Crystal; Symmetry; System; Theory; Frequency at which the normalised accumulated lattice thermal conductivity for 100 nm crystallites reaches 50% [cm-1]; Frequency at which the normalised accumulated lattice thermal conductivity for 100 nm crystallites reaches 90% [cm-1]
strontium calcium sulfide Sr2CaS3; P-3m1, No. 164; at a temperature of 600 K; r²SCAN+rVV10; 86; 179
barium nickel tantalum oxide Ba3NiTa2O9; P-3m1, No. 164; at a temperature of 600 K; r²SCAN+U; 85; 343
Ba3SrMg2Si4O14; Cm; at 600 K; r²SCAN; 56; 496
barium strontium iron oxide Ba2Sr2Fe4O11; Cmmm, No. 65; at a temperature of 600 K; r²SCAN+U; 77; 357
barium titanium nitride Ba5Ti2N6; P-1, No. 2; at a temperature of 600 K; r²SCAN; 42; 397
barium zinc phosphide Ba2ZnP2; Ibam, No. 72; at a temperature of 300 K; r²SCAN+rVV10; 45; 131
CuGd3GeS7; P63, No. 173; at a temperature of 600 K; r²SCAN; 40; 98
14H-SiC; -; at a temperature of 600 K; r²SCAN; 290; 477
InAlMoO6; P42nm; at 300 K; r²SCAN; 102; 242
strontium nickel oxide Sr6Ni5O15; R32, No. 155; at a temperature of 600 K; r²SCAN+U; 58; 385
CrSbS3; Pnma, No. 62; at a temperature of 300 K; r²SCAN+rVV10; 94; 190
Ca2Ba2Sb2O; I4/mmm, No. 139; at a temperature of 600 K; r²SCAN+rVV10; 53; 178
Rh2MnTe2Se2; C2/m, No. 12; at a temperature of 600 K; r²SCAN; 58; 114
palladium platinum sulfide PdPt4S8; R-3m, No. 166; at a temperature of 600 K; r²SCAN; 55; 210
NaGdGeO4; Pnma; at 600 K; r²SCAN; 61; 215
AgIn5Te8; P-42m; at 300 K; r²SCAN+rVV10; 30; 54